Simulation summary

compound, case, method, remark, result
MgZnO2 (Pmc21) with Cl on 6.25% of the O sites (2.6×10²¹ cm⁻³), "ordered alloy, periodic array of neutral dopants, site beside 2 Mg and 2 Zn, at the undoped r2SCAN lattice, site symmetry m, no spin-orbit coupling", r²SCAN, "the same calculation in HSE06 missed its lab check; another form is close in energy, and other methods may prefer it", "calculated electron-induced band gap change in the pristine host (jellium model, equal carrier density) -0.062 eV; optical bandgap increase of the undoped host with as many excess electrons in a homogeneous neutralizing background 1.539 eV; optical mass m_opt with the donors replaced by host atoms and jellium at the same free-electron count 0.599 m_0; intraband plasma frequency of the pure host at equal electron doping with a homogeneous neutralizing background 2.47 eV"
"MgZnO2, Pmc2₁ phase, with 12.5% of Mg replaced by Ce (2.6 × 10^21 cm^-3)", "ordered alloy, periodic array of neutral dopants, at the undoped r2SCAN lattice, no spin-orbit coupling", LAK on r2SCAN geometries, the same calculation in HSE06 missed its lab check, "calculated electron-induced band gap change in the pristine host (jellium model, equal carrier density) -0.029 eV; optical bandgap increase of the undoped host with as many excess electrons in a homogeneous neutralizing background 1.556 eV; optical mass m_opt with the donors replaced by host atoms and jellium at the same free-electron count 0.595 m_0; intraband plasma frequency of the pure host at equal electron doping with a homogeneous neutralizing background 2.48 eV"
"c-ZnS:Br (F-43m) with Br_S on 6.25% of S sites, 1.6×10²¹ cm⁻³", "periodic array of neutral dopants, at the undoped r2SCAN lattice, no spin-orbit coupling", LAK on r2SCAN geometries, the same calculation in HSE06 missed its lab check, "calculated electron-induced band gap change in the pristine host (jellium model, equal carrier density) 0.001 eV"
"MgZnO2, Pmc2₁ phase, with 6.25% of Mg replaced by Zr (1.3 × 10^21 cm^-3)", "ordered alloy, periodic array of neutral dopants, at the undoped r2SCAN lattice, no spin-orbit coupling", LAK on r2SCAN geometries, the same calculation in HSE06 missed its lab check, "calculated electron-induced band gap change in the pristine host (jellium model, equal carrier density) -0.028 eV; optical bandgap increase of the undoped host with as many excess electrons in a homogeneous neutralizing background 1.556 eV; optical mass m_opt with the donors replaced by host atoms and jellium at the same free-electron count 0.595 m_0; intraband plasma frequency of the pure host at equal electron doping with a homogeneous neutralizing background 2.48 eV"
GaP (F-43m) with Mg on 1.56% of the Ga sites (3.9×10²⁰ cm⁻³), "periodic array of neutral dopants, at the undoped r2SCAN lattice, no spin-orbit coupling", TASK on r2SCAN geometries, the same calculation in HSE06 missed its lab check, "calculated hole-induced band gap change in the pristine host (jellium model, equal carrier density) 0.012 eV; optical mass of the pristine host at the same hole density with compensating jellium 0.424 m_0; unscreened free-carrier plasma energy of the dopant-free host under p-type jellium doping to the same carrier concentration 1.12 eV"
crystalline ZnTe (F-43m) containing 6.25 P_Te impurities per hundred Te sites (1.1×10²¹ cm⁻³), "periodic array of neutral dopants, at the undoped r2SCAN+rVV10 lattice, no spin-orbit coupling", TASK on r2SCAN geometries, the same calculation in HSE06 missed its lab check, "calculated hole-induced band gap change in the pristine host (jellium model, equal carrier density) 0.024 eV; optical band gap widening (undoped host, same hole concentration, jellium background) 0.474 eV; optical mass of the pristine host at the same hole density with compensating jellium 0.542 m_0; unscreened free-carrier plasma energy of the dopant-free host under p-type jellium doping to the same carrier concentration 1.68 eV"
AlP (space group F-43m) doped with 3.8×10²⁰ cm⁻³ S occupying 1.56% of the P sublattice, "periodic array of neutral dopants, at the undoped r2SCAN lattice, no spin-orbit coupling", r²SCAN, the same calculation in HSE06 missed its lab check, "calculated electron-induced band gap change in the pristine host (jellium model, equal carrier density) -0.005 eV; optical mass m_opt with the donors replaced by host atoms and jellium at the same free-electron count 0.386 m_0; intraband plasma frequency of the pure host at equal electron doping with a homogeneous neutralizing background 1.16 eV"
ZnTe (space group F-43m) doped with 2.8×10²⁰ cm⁻³ P occupying 1.56% of the Te sublattice, "periodic array of neutral dopants, at the undoped r2SCAN+rVV10 lattice, no spin-orbit coupling", r²SCAN, the same calculation in HSE06 missed its lab check, "calculated hole-induced band gap change in the pristine host (jellium model, equal carrier density) 0.005 eV; optical band gap widening (undoped host, same hole concentration, jellium background) 0.203 eV; optical mass of the pristine host at the same hole density with compensating jellium 0.510 m_0; unscreened free-carrier plasma energy of the dopant-free host under p-type jellium doping to the same carrier concentration 0.867 eV"
ZnTe (space group F-43m) doped with 5.6×10²⁰ cm⁻³ Br occupying 3.12% of the Te sublattice, "periodic array of neutral dopants, at the undoped r2SCAN+rVV10 lattice, no spin-orbit coupling", TASK on r2SCAN geometries, the same calculation in HSE06 missed its lab check, "calculated electron-induced band gap change in the pristine host (jellium model, equal carrier density) -0.024 eV"
GaSb (F-43m) with Zn on 1.56% of the Ga sites (2.7×10²⁰ cm⁻³), "periodic array of neutral dopants, at the undoped r2SCAN+rVV10 lattice, no spin-orbit coupling", r²SCAN, the same calculation in HSE06 missed its lab check, "calculated hole-induced band gap change in the pristine host (jellium model, equal carrier density) 0.000 eV; optical band gap widening (undoped host, same hole concentration, jellium background) 0.308 eV; optical mass of the pristine host at the same hole density with compensating jellium 0.305 m_0; unscreened free-carrier plasma energy of the dopant-free host under p-type jellium doping to the same carrier concentration 1.12 eV"
AlAs (F-43m) with S on 6.25% of the As sites (1.4×10²¹ cm⁻³), "periodic array of neutral dopants, at the undoped r2SCAN lattice, no spin-orbit coupling", TASK on r2SCAN geometries, the same calculation in HSE06 missed its lab check, "calculated electron-induced band gap change in the pristine host (jellium model, equal carrier density) -0.101 eV; optical mass m_opt with the donors replaced by host atoms and jellium at the same free-electron count 0.408 m_0; intraband plasma frequency of the pure host at equal electron doping with a homogeneous neutralizing background 2.15 eV"
crystalline GaP (F-43m) containing 6.25 Si_Ga impurities per hundred Ga sites (1.5×10²¹ cm⁻³), "periodic array of neutral dopants, at the undoped r2SCAN lattice, no spin-orbit coupling", LAK on r2SCAN geometries, the same calculation in HSE06 missed its lab check, "calculated electron-induced band gap change in the pristine host (jellium model, equal carrier density) -0.001 eV"
rhombohedral InGaZnO4 (R3m) with Ta substituting for 11.1% of the Zn (1.4×10²¹ dopants per cm³), "crystal with Ga and Zn in separate layers, periodic array of neutral dopants, at the undoped r2SCAN lattice, site symmetry m, no spin-orbit coupling", HSE06 on r2SCAN geometries, "this method missed its lab check; another form is close in energy, and other methods may prefer it", "calculated electron-induced band gap change in the pristine host (jellium model, equal carrier density) -0.200 eV; optical bandgap increase of the undoped host with as many excess electrons in a homogeneous neutralizing background 1.808 eV; optical mass m_opt with the donors replaced by host atoms and jellium at the same free-electron count 0.593 m_0; intraband plasma frequency of the pure host at equal electron doping with a homogeneous neutralizing background 2.52 eV"
"wz-CdSe (P6_3mc) with 2.78% Al substitution on the Cd sublattice, 4.9×10²⁰ cm⁻³", "periodic array of neutral dopants, at the undoped r2SCAN+rVV10 lattice, no spin-orbit coupling", LAK on r2SCAN geometries, the same calculation in HSE06 missed its lab check, "calculated electron-induced band gap change in the pristine host (jellium model, equal carrier density) -0.003 eV; optical bandgap increase of the undoped host with as many excess electrons in a homogeneous neutralizing background 1.157 eV; optical mass m_opt with the donors replaced by host atoms and jellium at the same free-electron count 0.337 m_0; intraband plasma frequency of the pure host at equal electron doping with a homogeneous neutralizing background 1.41 eV"
GaAs (F-43m) with Hg on 6.25% of the Ga sites (1.4×10²¹ cm⁻³), "periodic array of neutral dopants, at the undoped r2SCAN lattice, no spin-orbit coupling", TASK on r2SCAN geometries, the same calculation in HSE06 missed its lab check, "calculated hole-induced band gap change in the pristine host (jellium model, equal carrier density) 0.013 eV; optical band gap widening (undoped host, same hole concentration, jellium background) 0.648 eV; optical mass of the pristine host at the same hole density with compensating jellium 0.429 m_0; unscreened free-carrier plasma energy of the dopant-free host under p-type jellium doping to the same carrier concentration 2.10 eV"
"heavily Zn-doped γ-InSe (R3m), [Zn] = 5.3×10²⁰ cm⁻³ (3.12% of In sites)", "bulk layered crystal, periodic array of neutral dopants, site beside 3 Se and 1 In (in its layer's lower half, along z), at the undoped r2SCAN+rVV10 lattice, site symmetry 3m, no spin-orbit coupling", TASK on r2SCAN+rVV10 geometries, "the same calculation in HSE06 missed its lab check; another form is close in energy, and other methods may prefer it", "calculated hole-induced band gap change in the pristine host (jellium model, equal carrier density) 0.018 eV; optical band gap widening (undoped host, same hole concentration, jellium background) 0.625 eV; optical mass of the pristine host at the same hole density with compensating jellium 0.581 m_0; unscreened free-carrier plasma energy of the dopant-free host under p-type jellium doping to the same carrier concentration 1.12 eV"
"InN:Si (P63mc, [Si] = 2.0×10²¹ cm⁻³, 6.25% of In sites)", "periodic array of neutral dopants, at the undoped r2SCAN lattice, no spin-orbit coupling", LAK on r2SCAN geometries, the same calculation in HSE06 missed its lab check, "calculated electron-induced band gap change in the pristine host (jellium model, equal carrier density) -0.041 eV; optical bandgap increase of the undoped host with as many excess electrons in a homogeneous neutralizing background 2.250 eV; optical mass m_opt with the donors replaced by host atoms and jellium at the same free-electron count 0.556 m_0; intraband plasma frequency of the pure host at equal electron doping with a homogeneous neutralizing background 2.23 eV"
InAlP2 (P-4m2) with Mg on 6.25% of the In sites (6.8×10²⁰ cm⁻³), "ordered alloy, periodic array of neutral dopants, at the undoped r2SCAN lattice, no spin-orbit coupling", LAK on r2SCAN geometries, the same calculation in HSE06 missed its lab check, "calculated hole-induced band gap change in the pristine host (jellium model, equal carrier density) 0.024 eV; optical mass of the pristine host at the same hole density with compensating jellium 0.705 m_0; unscreened free-carrier plasma energy of the dopant-free host under p-type jellium doping to the same carrier concentration 1.15 eV"
"W-doped Zn2SnO4 (P4122), 6.25% W_Zn, 1.5×10²¹ cm⁻³", "periodic array of neutral dopants, site beside 6 O, at the undoped r2SCAN lattice, site symmetry 2, no spin-orbit coupling", HSE06 on r2SCAN geometries, this method missed its lab check, "calculated electron-induced band gap change in the pristine host (jellium model, equal carrier density) -0.165 eV; optical bandgap increase of the undoped host with as many excess electrons in a homogeneous neutralizing background 1.274 eV; optical mass m_opt with the donors replaced by host atoms and jellium at the same free-electron count 0.440 m_0; intraband plasma frequency of the pure host at equal electron doping with a homogeneous neutralizing background 2.20 eV"
InSb (space group F-43m) doped with 9.0×10²⁰ cm⁻³ Si occupying 6.25% of the In sublattice, "periodic array of neutral dopants, at the undoped r2SCAN+rVV10 lattice, no spin-orbit coupling", HSE06 on r2SCAN geometries, this method missed its lab check, "calculated electron-induced band gap change in the pristine host (jellium model, equal carrier density) -0.036 eV"
CdTe (space group F-43m) doped with 9.0×10²⁰ cm⁻³ Br occupying 6.25% of the Te sublattice, "periodic array of neutral dopants, at the undoped r2SCAN+rVV10 lattice, no spin-orbit coupling", HSE06 on r2SCAN geometries, this method missed its lab check, "calculated electron-induced band gap change in the pristine host (jellium model, equal carrier density) -0.076 eV"
ZnSe (F-43m) with Li on 6.25% of the Zn sites (1.4×10²¹ cm⁻³), "periodic array of neutral dopants, at the undoped r2SCAN lattice, no spin-orbit coupling", HSE06 on r2SCAN geometries, this method missed its lab check, "calculated hole-induced band gap change in the pristine host (jellium model, equal carrier density) 0.000 eV; optical band gap widening (undoped host, same hole concentration, jellium background) 0.448 eV; optical mass of the pristine host at the same hole density with compensating jellium 0.691 m_0; unscreened free-carrier plasma energy of the dopant-free host under p-type jellium doping to the same carrier concentration 1.66 eV"
crystalline ZnTe (F-43m) containing 6.25 Sb_Te impurities per hundred Te sites (1.1×10²¹ cm⁻³), "periodic array of neutral dopants, at the undoped r2SCAN+rVV10 lattice, no spin-orbit coupling", r²SCAN, the same calculation in HSE06 missed its lab check, "calculated hole-induced band gap change in the pristine host (jellium model, equal carrier density) 0.020 eV; optical band gap widening (undoped host, same hole concentration, jellium background) 0.472 eV; optical mass of the pristine host at the same hole density with compensating jellium 0.547 m_0; unscreened free-carrier plasma energy of the dopant-free host under p-type jellium doping to the same carrier concentration 1.67 eV"
cubic ZnS (F-43m) with Al/(Al+Zn) = 1.56% (4.0×10²⁰ cm⁻³), "periodic array of neutral dopants, at the undoped r2SCAN lattice, no spin-orbit coupling", TASK on r2SCAN geometries, the same calculation in HSE06 missed its lab check, "calculated electron-induced band gap change in the pristine host (jellium model, equal carrier density) -0.028 eV; optical bandgap increase of the undoped host with as many excess electrons in a homogeneous neutralizing background 0.679 eV; optical mass m_opt with the donors replaced by host atoms and jellium at the same free-electron count 0.397 m_0; intraband plasma frequency of the pure host at equal electron doping with a homogeneous neutralizing background 1.18 eV"